Calculated properties

[HSE06] GdGeSc(0 0 1) (I4/mmm), 15.5 Å slab: net spin moment = 2.61 μ_B/atom
[PBEsol+SOC] Cr2La3N6(1 0 1) (I4/mmm), 3.7 Å slab (remark: doubtful): net spin moment = 0.27 μ_B/atom
[HSE06] Ag2AlFe2Ga3Rh8 (I4/mmm): net spin moment = 0.64 μ_B/atom
[mTASK] RuCoNi2 (R-3m), (11-20) surface, 7.6 Å film: net spin moment = 1.19 μ_B/atom
[PBEsol] Co3Si (I4/mmm): net spin moment = 0.93 μ_B/atom
[PBEsol] MgMnSi(1 0 0) (P4/nmm), 9.5 Å slab: net spin moment = 0.65 μ_B/atom
[HSE06] CrTi2ZrN4 (R3m), (11-20) surface, 7.6 Å film: net spin moment = 0.36 μ_B/atom
[r2SCAN] AlAu3Mn2(1 1 0) (P4mm), 9.5 Å slab: net spin moment = 1.45 μ_B/atom
[HSE06] Co2Fe8Si(1 0 0) (C2/m), 20.6 Å slab: net spin moment = 2.39 μ_B/atom
[PBEsol] Na2Se4TaV(11-20) (P-6m2), 3.5 Å slab: net spin moment = 0.25 μ_B/atom
[HISS] MgMnBi2S4Br2 (C2/m) (remark: not the ground state): net spin moment = 0.50 μ_B/atom
[SOGGA] CuFeSb (R3m), (11-20) surface, 8.1 Å film: net spin moment = 0.85 μ_B/atom
[HSE06] As2Fe4Sc(1 0 0) (P42/mnm), 6.9 Å slab: net spin moment = 1.52 μ_B/atom
[LDA+U] F2OV (Imm2), 2D form, 3-layer: net spin moment = 0.25 μ_B/atom
[HISS] Na4NpO5 (I4/m): net spin moment = 0.10 μ_B/atom
[optB88-vdW] Br4Cl2ReTl2(0 0 1) (C2/m), 11.8 Å slab (remark: not the ground state): net spin moment = 0.33 μ_B/atom
[HSE06] Ni5Pt4, slab cut parallel to the (100) plane, thickness ≈ 8 Å, indexed as {110} in the underlying cubic cell, Co substituted for the outermost Ni (remark: doubtful: the cells may be in different spin or electronic states, so their differences needn't come from the stated change): net spin moment = 0.92 μ_B/atom
[vdW-DF-C09] Mn2Ga2Sn (P-3m1), (0001) surface, 5.0 Å film: net spin moment = 1.40 μ_B/atom
[HSE06] LaCr2P2 (I4/mmm): net spin moment = 1.03 μ_B/atom
[SOGGA] Fe2NiW(1 0 0) (I-4m2), 5.4 Å slab: net spin moment = 0.99 μ_B/atom
[PBEsol] Ge2LaMn3(10-10) (P63/mmc), 3.5 Å slab: net spin moment = 1.85 μ_B/atom
[HSE06] HfVO4 (P2/c), (010) surface, 10.2 Å film: net spin moment = 0.17 μ_B/atom
[BEEF-vdW] Cu8Ga2GdSc (P-4m2): net spin moment = 0.59 μ_B/atom
[TM] BaDy2NiO5 (Immm): net spin moment = 1.32 μ_B/atom
[BEEF-vdW] Co2La2Mg3 (C2/m): net spin moment = 0.14 μ_B/atom
[r2SCAN] CoPdTi2(1 1 0) (P4/mmm), 7.9 Å slab (remark: doubtful): net spin moment = 0.08 μ_B/atom
[PBEsol] CoPtNi3 (I4mm), (110) surface, 7.3 Å film: net spin moment = 0.82 μ_B/atom
[r2SCAN] In2O5V (Cmcm): net spin moment = 0.12 μ_B/atom
[PBEsol] KLaYMnO5 (Imm2): net spin moment = 0.44 μ_B/atom
[r2SCAN] CoHfIrSc (F-43m): net spin moment = 0.26 μ_B/atom
[HISS] CoFe3Mn, slab cut parallel to the (010) plane, about 8 Å thick, orientation given in the ordered crystal's axes, with nickel in place of the outermost manganese: net spin moment = 2.62 μ_B/atom
[PBEsol] Fe2NiPt6 (Fmmm): net spin moment = 1.00 μ_B/atom